{"compound": "GaPtPd5La2", "space_group": "Cm, #8", "method": "DFT (r2SCAN)", "calculated density [g/cm3]": 10.40, "mean distance to the closest neighbouring atom [angstrom]": 2.628, "a [angstrom]": 9.907, "b lattice parameter [angstrom]": 5.735, "c-axis lattice parameter [angstrom]": 6.232, "conventional-cell β [degrees]": 104.2}
{"compound": "Ga2AuZnMgSr", "space_group": "C2/m, #12", "method": "DFT (r2SCAN)", "calculated density [g/cm3]": 6.784, "mean distance to the closest neighbouring atom [angstrom]": 2.728, "a [angstrom]": 16.71, "b lattice parameter [angstrom]": 4.433, "c-axis lattice parameter [angstrom]": 7.620, "conventional-cell β [degrees]": 117.0}